First-principles data

Calculations on Ba<sub>3</sub>LaO<sub>4</sub> (#12) with DFT-r2SCAN yield a mean interatomic distance between barium and its 6 nearest neighbouring atoms of 2.786 Å.

Calculations on BaPbHf<sub>2</sub>O<sub>6</sub> (#8) with DFT-HSE06 yield a mean interatomic distance between barium and its 6 nearest neighbouring atoms of 2.730 Å and a mean interatomic distance between lead and its 6 nearest neighbouring atoms of 2.634 Å.